DFT results

* TlSe-type KInS2: r²SCAN net moment 0.00 μB per atom
* BaFe2As2 (I4/mmm): r²SCAN net moment 0.00 μB per atom
* LuSc2RhC4 (Immm): r²SCAN net moment 0.00 μB per atom
* SrGaF (Cmcm): r²SCAN net moment 0.00 μB per atom
* Na2OsO4 (Cmmm): r²SCAN net moment 0.00 μB per atom
* La2MgH4O2 (I4/mmm): r²SCAN net moment 0.00 μB per atom
* RbBiS2 (R-3m): HSE net moment 0.00 μB per atom
* ScCrS3 (C2): r²SCAN net moment 0.00 μB per atom